Computed values

compound; symmetry; case; theory; remark; result
InGaZnO4; P2/m; W–Zn defect pair (W_In–Zn_Ga), Ga and Zn ordered in rows, charge 0, spin 1, on the In site with 6 O at a mean 2.19 Å, about Cs symmetry, nucleus: Zn with 4 O at 1.97 to 2.07 Å, part of the defect, 3.62 Å from the atom with the most spin; hybrid DFT (HSE06); sensitive to the k-mesh; "zinc-67 nuclear quadrupole coupling constant (NQCC) 8.34 MHz; EFG asymmetry (Vxx − Vyy)/Vzz 0.11; Voronoi spin population of the atom 0.002 electrons; spin-up minus spin-down s occupation in the atom's PAW sphere 0.001 electrons; Np↑ − Np↓ in the atom's PAW sphere 0.001 electrons"
monoclinic ZrO2; -; substitutional La impurity at the Zr site, net magnetization 3 μB (q = +2), 2 μB (q = +1); hybrid DFT (HSE06); "the same atoms are lower as another defect; the host also self-traps holes; such energies were too low in their lab check"; vertical excitation energy from the VBM to the defect level, initial charge state +2 1.59 eV
Te/Te-interfaced GaSe-type Ga2SeTe bilayer, atomic planes Se-Ga-Ga-Te-Te-Ga-Ga-Se from the bottom, sliding AbbA BccB to AbbA CaaC; -; stacking written from the bottom layer up, anion sites capitalized; rev-vdW-DF2; "the same calculation in r2SCAN+rVV10 missed its lab check; sensitive to the choice of valence shells"; width of a shear stacking boundary according to the Frenkel-Kontorova model 3.94 nm
Ir(111)-(2×2)-O (θ = 1/4, fcc sites); -; "C atom (in C7H9; bonded to 2 H and 2 C) of the adsorbed product of the step Ru(EtCp)2 → Ru(EtCp)* + EtCp*, surface coverage 0.98 nm⁻²"; RPBE ΔSCF on r2SCAN+rVV10 geometries; "not checked against measurements; the product may have lower forms"; core-level C 1s binding-energy shift (relative to C bonded to 2 H and 2 C in gaseous Ru(EtCp)2, after adding the adsorbate-free surface's work function) -0.24 eV
zircon-type HfSiO4; -; substitutional Ru impurity at the Si site; r2SCAN with HSE06 band edges; a further charge may be stable; lowest stable charge state -4 e
reaction Al(CH3)2Cl* → Al(CH3)Cl* + CH3* on Al/Ni-terminated NiAl(110) precovered with 3.0 (EtCp) per nm²; -; periodic surface cell of 1.64 square nanometres; harmonic transition-state theory on r2SCAN+rVV10//rev-vdW-DF2; "the same calculation in rev-vdW-DF2 missed its lab check on clean surfaces' barriers; it may split as it lands; may be too fast, as any rise to the separated fragments isn't counted"; "log10 kf(200 °C) in s⁻¹ -6.3; log10 kf(300 °C) in s⁻¹ -3.1; log10 kf(400 °C) in s⁻¹ -0.9"
Ru(CO)5 on Al/Ru-terminated RuAl(110); -; -; optB88-vdW//rev-vdW-DF2; "the same calculation in rev-vdW-DF2 missed its lab check on binding energies; a pose with a barely broken bond is lower; some starts fell apart, so it may be short-lived"; "free energy of adsorption with harmonic vibrational contributions at 200 °C and 10 Pa -2.55 eV; free energy of adsorption with harmonic vibrational contributions at 300 °C and 10 Pa -2.23 eV; free energy of adsorption with harmonic vibrational contributions at 400 °C and 10 Pa -1.93 eV"
Ru(0001) slab with an ordered (2×2) overlayer of O adatoms in threefold hcp positions (¼ monolayer); -; N atom (bonded to 2 C and Si) of intact adsorbed SiH3(NEt2), surface coverage 0.99 nm⁻²; RPBE ΔSCF on r2SCAN+rVV10 geometries; "not checked against measurements; at best metastable, as a reacted form is lower; the hole is probably overscreened in this small cell"; core-level N 1s binding-energy shift (relative to N bonded to 2 C and Si in gaseous SiH3(NEt2), after adding the adsorbate-free surface's work function) -0.69 eV
wet chemical oxidation of the In-N bond in InN (cluster model InCl2(H2O)-NH2) by aqueous Br2; -; extra explicit H2O: 3, etchant: 1 mol/L, reaction type: multistep oxidation; ωB97M-V/C-PCM//B3LYP-D4; "this method missed its lab check; no saddle was found, so a constrained structure stands in for it; includes the metal's uptake of water; the metal may hold too few waters"; "Gibbs free energy of the first transition state (N-Br bond formation) relative to the separated reactants at 25 °C 58.9 kJ mol⁻¹; free energy of the second transition state (Br–Br bond breaking) with respect to the isolated reactants at 25 °C -11.7 kJ mol⁻¹"
wurtzite GaN; P63mc; Al on Ga's site next to Be on Ga's site, charge 0, Cs symmetry, local vibrational mode: the 6th highest of 8, in a phonon gap; DFT (r2SCAN); its lab check passed, but had no case like this; harm. freq. 395 cm-1
SiO2(101) (α-cristobalite, 4.9 single silanols/nm²); -; "band of the C-H stretch of CH bonded to two C and Ir (mixed with the antisymmetric C-H stretch of CH2 bonded to two C; 5 modes per cell) at the reacting site after the step O-H* + Ir(EtCp)(cod) → O-Ir(cod)* + EtCpH (cod = 1,5-cyclooctadiene), slab model with a cell area of 1.6 nm²"; r2SCAN+rVV10; "such values missed their lab check in r2SCAN+rVV10; the product may have lower forms"; "harmonic wave number of the lowest-energy mode in the band 3025 cm-1; maximum harmonic wavenumber among the band's modes 3085 cm-1; harmonic wavenumber ν̃ probed by a surface-normal electric field 3072 cm-1; infrared absorption wavenumber (harmonic approx., in-plane field) 3056 cm-1"
phosphorus replacing a dangling-bond silicon atom back-bonded to three silicon atoms close to the Si(001)–Si2N2O interface; -; 1.0 angstroms inside the silicon from interface 2; HISS; "one site in one model; not checked against measurements"; passivation reaction energy (negative if exothermic) exchanging atoms with black P and Si (Fermi level at mid-gap of Si) -1.23 eV
AlN(0001) with 3/4 ML of F (1 ML = one per top-layer Al atom); -; "surface Al atom (bonded to 3 N and F; 1.8 Å below the adsorbate-free surface's top heavy atom) beside reacted SiH2Cl2 (split into ClH2Si (on Al and F) and Cl (on Al)), surface coverage 1.00 nm⁻²"; HSE06 ΔSCF on r2SCAN+rVV10 geometries; "its lab check passed, but had no case like this; the slab has an unscreened polarization field; the slab's own field lowers the top's lines by roughly 0.55 eV against the substrate's; its calibration, in a metal, may not carry over; other products may be lower"; Al 2p3/2 binding energy (referenced to the vacuum level of the adsorbate-free surface, calibrated to one measured line) 80.96 eV
a Si dangling bond (backed by three C) with As in place of the Si near the interface of SiO2 on the polar faces of 4H-SiC; -; 0.8 Å into the 4H-SiC from interface 1, the Si face, (0001), of 4H-SiC against SiO2; hybrid DFT (HSE06); "one site in one model; one charge is only metastable; this method missed its lab check"; ε(+2/+1) − E_VBM, 4H-SiC -0.38 eV
amorphous In-Ga mixed oxide with a molar In-to-Ga ratio of 2:1; -; "O atom (bonded to 1 In and 2 Ga; 2.60 Å from the defect) at an O vacancy with one H 4.3 Å away (charge -1; as H on metal; the missing O was bonded to 2 In and 1 Ga; the metals nearest to the vacant site are In at 1.8 Å, In at 2.0 Å, In at 2.2 Å, In at 2.3 Å and In at 3.8 Å)"; LAK on r2SCAN geometries; "such values missed their lab check; a learned potential made the glass; it may ionize in a larger cell; metals trap two of the electrons, and in HSE06 such forms are almost never as stable as charge +1"; ¹⁷O quadrupolar coupling constant C_Q 5.19 MHz
ordered Ga0.875Al0.125As; F-43m; substitutional Sb impurity at the Al site, ordered alloy; DD-RSH-CAM; -; FWHM at 300 K of the luminescence from hole capture by a centre of charge +1 0.25 eV